Computed values

1. IrCu6Al [R-3m]: SevenNet-l3i5 (machine-learned potential) V/N 12.6 Å³ per atom